Computed values

[rev-vdW-DF2] cyclo[CCHCHCHCHCH] adsorbed on Rh(211): adsorbate net charge from Bader charge analysis = -0.32 e, adsorption-induced work function shift Δφ for a surface area of 1.07 nm² per adsorbate = -0.73 eV, highest harmonic vibrational frequency of the adsorbate = 3090 cm^-1
[r²SCAN+rVV10] SiH4 adsorbed on α-cristobalite SiO2(101) with 4.9 OCH3 per nm², coverage 0.61 per nm², intact: Q_Bader(adsorbate), net = 0.01 e, vacuum energy level shift on adsorption = 0.17 eV
[rev-vdW-DF2] CH3N(CH2)NH2* on Ru(0001): adsorbate net charge from Bader charge analysis = -0.12 e, adsorption-induced work function shift Δφ for a surface area of 1.02 nm² per adsorbate = -1.40 eV, highest harmonic vibrational frequency of the adsorbate = 3336 cm^-1
[rev-vdW-DF2] BCl2 adsorbed on B-precovered Mo(321) with 23.4 B atoms per nm², 1.11 nm² surface supercell (remark: the layer has a lower arrangement that the search missed): adsorbate net charge from Bader charge analysis = -0.23 e, ΔWF on adsorption = 0.24 eV, highest harmonic vibrational frequency of the adsorbate = 861 cm^-1